Simulation summary

With DFT (PBE), we obtain for InGaP2 in P3m1 (+3% biaxial strain in the (0001) plane) an orientationally averaged effective hole mass (harmonic average) of 0.132 m_e, a ΔE vs. the undeformed cell of 17.86 meV/atom and a mean in-plane stress (negative in compression) of 3.904 GPa.
Calculations on GeSiN2O in Cm (under uniaxial strain of -1.5% in the [100] direction) with DFT-LDA (remark: doubtful) yield an orientationally averaged effective hole mass (harmonic average) of 3.040 m_e.
With DFT (PBEsol), we obtain for Al2GaYN4 in C2/m (under uniaxial strain of +0.5% in the [100] direction) an orientationally averaged effective hole mass (harmonic average) of 0.451 m_e, a ΔE vs. the undeformed cell of 0.301 meV/atom and a longitudinal stress in uniaxial tension (+) or compression (−) of 2.024 GPa.
Calculations on AlGa2InO6 in Cm (6 GPa) with r2SCAN meta-GGA (remark: doubtful) yield an orientationally averaged effective hole mass (harmonic average) of 2.333 m_e.
Calculations on ScGaGeSiO7 in P1 (-3% biaxial strain in the (001) plane, other dimensions held) with r2SCAN meta-GGA yield an orientationally averaged effective hole mass (harmonic average) of 1.692 m_e, a ΔE vs. the undeformed cell of 23.71 meV/atom and a mean in-plane stress (negative in compression) of -11.78 GPa.
With DFT (PBEsol), we obtain for CaCsH3 in Pm-3m (biaxially strained by +2% in the (111) plane, cell otherwise fixed) an orientationally averaged effective hole mass (harmonic average) of 0.760 m_e.
Calculations on In4ZnCdO8 in F-43m with DFT (PBE) (remark: doubtful) yield an orientationally averaged effective hole mass (harmonic average) of 3.944 m_e.
With GLLB-SC, we obtain for rutile HfO2 an orientationally averaged effective hole mass (harmonic average) of 2.372 m_e.
Calculations on Zn4HgS5 in R3m with DFT (PBEsol) yield an orientationally averaged effective hole mass (harmonic average) of 0.451 m_e.
With DFT (PBE), we obtain for KYTi2O6 in P4/mmm (on the lattice of KYHf2O6) an orientationally averaged effective hole mass (harmonic average) of 1.578 m_e.
Calculations on InGaN2 in P3m1 (-0.5% uniaxial strain along [0001]) with revPBE yield an orientationally averaged effective hole mass (harmonic average) of 0.195 m_e.
With DFT-LDA, we obtain for InGaAlN3 in Cm an orientationally averaged effective hole mass (harmonic average) of 0.450 m_e.
Calculations on FeLa2NaO6 in R-3 (biaxially strained by +2% in the (11-20) plane, cell otherwise fixed) with DFT (PBEsol) (remark: doubtful) yield an orientationally averaged effective hole mass (harmonic average) of 3.959 m_e.
Calculations on AlGa3InP5 in R3m with DFT (PBEsol) yield an orientationally averaged effective hole mass (harmonic average) of 0.279 m_e.
With r2SCAN+D3(BJ), we obtain for SbOCl3 in P4_2/mnm (1.5 GPa) an orientationally averaged effective hole mass (harmonic average) of 2.256 m_e.
With optB88-vdW, we obtain for Mo2W2S3Se5 in Cm ((100) biaxial strain, ε = +1%) an orientationally averaged effective hole mass (harmonic average) of 0.793 m_e.